DFT results

Compound & Symmetry & Case & Theory & Remark & Magnetic moment per atom [μ_B/atom] & observed \\
\hline
D03 triiron silicide & - & spins ferromagnetic & PBEsol+SOC & - & 1.22 & Fe3Si (DO3, Fm-3m): saturation moment per atom 1.2 μB (extrapolated to 0 K) \\
Pu4YCo3 & I4/mcm & - & BEEF-vdW & doubtful & 2.65 & - \\
ZrFeCo4 & F-43m & -1.2% biaxial strain in the (001) plane & r²SCAN & - & 1.44 & - \\
Rb2CoF4 & I4/mmm & +1% uniaxial strain along [110] & GGA-PBEsol & - & 0.43 & - \\
AgCo4 & I4/m & - & DFT-LDA & - & 1.28 & - \\
Co3Al2 & P4/mmm & +0.5% biaxial strain in the (001) plane & DFT-LDA & - & 0.37 & - \\
neptunium monotelluride (NpTe) & Pm-3m & - & HSE & - & 2.49 & - \\
AuCu3-type UPb3 & Pm-3m & - & HSE & - & 0.00 & - \\
Co2FeAl & Fm-3m & +2.4% biaxial strain in the (110) plane & r²SCAN & - & 1.26 & unstrained Co2FeAl (Heusler, Fm-3m): saturation moment per atom 1.3 μB \\
Cu6CoNi & P-6m2 & - & r²SCAN & - & 0.24 & - \\
Y5FeAg4 & P4/mmm & - & GGA-PBEsol & - & 0.12 & - \\
Na2Li2MoO4 & C2/m & - & r²SCAN & - & 0.22 & - \\